Simulation summary

[r2SCAN+D3(BJ)] P2S3 (diphosphorus trisulfide) (P2_1/c, no. 14): average nearest-neighbor distance at the 3-coordinate P site = 2.130 Å